crystal	space group	theory	remark	result
tetragonal MnFeZnGa	I-4m2	r²SCAN	-	reflectance (λ = 450 nm) 51 %; reflectance (λ = 550 nm) 52 %; reflectance (λ = 633 nm) 52 %; reflectance (λ = 650 nm) 53 %
tetragonal Cu₂AlBS₄	I-4	r²SCAN	-	calculated direct band gap 2.15 eV
orthorhombic SrNi₂Ga₅	Immm	r²SCAN	-	magnitude of C_Q(Ni) 2.07 MHz; maximum nickel nuclear quadrupole resonance (NQR) frequency 1.04 MHz
cubic Rb₄AgPu₃O₁₂	Im-3m	r²SCAN	-	energy separation to the next valence band of the same spin 0.19 eV
Cs2TlYF6	Fm-3m	r²SCAN	-	yttrium 4d occupation number per atom 1.1; band center ε_4d − E_VBM of occupied Y states -3.34 eV; fluorine 2p occupation number per atom 5.7; band center ε_2p − E_VBM of occupied F states -2.77 eV
monoclinic Ca₂HfVO₆	P2₁/c	r2SCAN+U	-	total magnetic moment per atom 0.10 μ_B/atom
monoclinic Sr₅LaSe₆	C2/m	r2SCAN+rVV10	-	Im ε_inter at ħω = 0.5 eV 0.21; Im ε_inter at ħω = 0.75 eV 0.08; Im ε_inter at ħω = 1 eV 0.25; Im ε_inter at ħω = 1.25 eV 0.61; Im ε_inter at ħω = 1.5 eV 0.27; Im ε_inter at ħω = 2 eV 0.21
monoclinic La₆SbAs₂S₃	C2/m	r2SCAN+rVV10	metallic, and in good metals electrons carry most of the heat	B/G 1.76; longitudinal acoustic velocity 4.73 km/s; transverse speed of sound 2.69 km/s; average elastic wave velocity v_m 2.99 km/s; T_D 292 K; minimum lattice contribution to the thermal conductivity 0.61 W/m-K
HfZr2C2	C2/c	r²SCAN	-	compression modulus 170 GPa
cubic MgMnRh₂	Fm-3m	r²SCAN	-	compression modulus 152 GPa
monoclinic KFeScS₃	P2₁/m	r2SCAN shifted to the HSE06 gap	-	refractive index at 589 nm for light polarized at 29° to b 1.48; refractive index at 589 nm in a direction 28° from the a axis 2.16; refractive index at 589 nm at 54° to the c axis 3.18
monoclinic Y₄GeBiSe₂	P2/m	r2SCAN+rVV10	-	Y–Ge nearest-neighbor distance 2.88 angstrom; Y–Se nearest-neighbor distance 2.91 angstrom; Y–Bi nearest-neighbor distance 3.02 angstrom
AuScAs2O7	C2	r2SCAN shifted to the HSE06 gap	-	direct absorption onset at α = 1 μm⁻¹ 3.79 eV; calculated optical absorption onset relative to E_g 0.58 eV; direct absorption onset at α = 10 μm⁻¹ 4.69 eV; optical absorption coefficient for vertical transitions at a wavelength of 589 nm 0.00 per μm; photovoltaic efficiency limit of a 0.5 μm film from direct optical transitions 0.3 %
Zr2Cu7	C2/m	r²SCAN	-	reflectance (λ = 450 nm) 52 %; reflectance (λ = 550 nm) 56 %; reflectance (λ = 633 nm) 60 %; reflectance (λ = 650 nm) 62 %
Mg6PdZn	I4/mmm	r²SCAN	-	elastic constant C11 107 GPa; elastic constant C12 15.1 GPa; elastic constant C13 45.8 GPa; elastic constant C33 50.1 GPa; elastic constant C44 51.7 GPa; elastic constant C66 18.9 GPa
ScPd2Ag	P4/mmm	r²SCAN	-	V_zz at the Sc nucleus -0.31 ×10²¹ V/m²; (V_xx − V_yy)/V_zz at the Sc site 0.00; magnitude of C_Q(Sc) 1.63 MHz; maximum scandium nuclear quadrupole resonance (NQR) frequency 0.348 MHz; V_zz at the Pd nucleus -8.93 ×10²¹ V/m²; (V_xx − V_yy)/V_zz at the Pd site 0.06
orthorhombic Sr₃GeTe₄	Pmn2₁	r2SCAN+rVV10	-	electron effective mass for density of states calculations 1.3 m0; effective DOS N_c (T = 300 K) 3.6e+19 per cm³; energy offset of the second conduction band from the first 0.00 eV; m_h* 0.99 m0; hole DOS effective mass 1.6 m0; effective valence band density of states (300 K) 4.9e+19 per cm³
triclinic C₇H₇N₅O₃	P-1	r²SCAN	-	r2SCAN E_g w/o SOC 3.30 eV
Zr2CuAl5	Pbam	r²SCAN	-	bare intraband plasma frequency ħω_p 4.77 eV; minimum principal-axis bare plasma energy ħω_p,min 4.70 eV; lowest plasmon energy 16.53 eV; fraction of incident sunlight absorbed by an opaque specimen 46 %; luminous transmittance of a 10 nm thick film 21 %; hyperbolic window width 0.00 eV
monoclinic Rb₅OBr	C2/c	r2SCAN+rVV10	-	Rb–O nearest-neighbor distance 2.68 angstrom; Rb–Br nearest-neighbor distance 3.35 angstrom
rhombohedral AcMg₃P₃	R-3	r2SCAN+rVV10	-	avg. Bader charge (Ac) 1.89 e; avg. Bader charge (Mg) 1.61 e; avg. Bader charge (P) -2.24 e
cubic V₆FeIr	Pm-3	r²SCAN	-	total DOS at the Fermi energy calculated with SOC 0.62 per eV per atom; cohesive energy E_c including the spin-orbit interaction 5.17 eV atom⁻¹
monoclinic Ba₂In₃Ge₂	C2/m	r²SCAN	-	bare intraband plasma frequency ħω_p 3.40 eV; minimum principal-axis bare plasma energy ħω_p,min 3.12 eV; lowest plasmon energy 10.81 eV; localized surface plasmon resonance quality factor −ε_1/ε_2 at 633 nm 0.29; fraction of incident sunlight absorbed by an opaque specimen 37 %; luminous transmittance of a 10 nm thick film 24 %
triclinic Tl₂PbCuF₆	P-1	r2SCAN shifted to the HSE06 gap	-	RI (long-wavelength limit) 1.77; ε_∞ 3.13; real part of the complex refractive index at 589 nm 1.80; birefringence in the long-wavelength limit 0.053; Δn at 589 nm 0.062; V_d 38
monoclinic RbLiScF₅	C2/c	r²SCAN	-	V_zz at the Rb nucleus 6.21 ×10²¹ V/m²; (V_xx − V_yy)/V_zz at the Rb site 0.08; magnitude of C_Q(Rb) 20.1 MHz; maximum rubidium nuclear quadrupole resonance (NQR) frequency 10.0 MHz; V_zz at the Li nucleus -0.019 ×10²¹ V/m²; (V_xx − V_yy)/V_zz at the Li site 0.90
monoclinic Zn₂As₂O₇ (zinc pyroarsenate)	C2/m	HSE06	-	calculated direct band gap 4.64 eV; calculated SOC-corrected band gap 4.17 eV
CaYRhGe2	C2/m	r²SCAN	-	absorptive part ε_2 of the interband dielectric function averaged from 800 to 2500 nm 22
tetragonal V₂Pt₉Zn	P4/mmm	r²SCAN	-	d ln μ/d ln V of the magnetic moment μ 1.57; bulk modulus (K) 249 GPa
WFe4Ni	F-43m	r²SCAN	-	Im ε_inter at ħω = 3 eV 24; Im ε_inter at ħω = 5 eV 10
orthorhombic PrNi₂In	Pmma	r²SCAN	-	density of states at the Fermi level 0.55 per eV per atom
triclinic C₁₁H₂₀PPd	P-1	r2SCAN+rVV10	-	avg. Bader charge (Pd) 0.12 e; avg. Bader charge (C) -0.22 e; avg. Bader charge (P) 1.80 e; avg. Bader charge (H) 0.02 e
LiICl4	P21/c	HSE06	-	calculated bandgap 3.16 eV